DD-PBE0 on HSE06 geometries gives Sc on Ga's site next to a vacancy of Ga in wurtzite GaN (space group P63mc) (charge -1, spin 1, about Cs symmetry, nucleus: Ga with 4 N at 1.92 to 1.95 Å, 1.92 Å from the atom with the most spin, mean of 2 alike) (remark: the isotropic part lacks core polarization) an isotropic ⁶⁹Ga hyperfine coupling a of -49.3 MHz and an axial ⁶⁹Ga hyperfine coupling b (A∥ = a + 2b) of 0.43 MHz.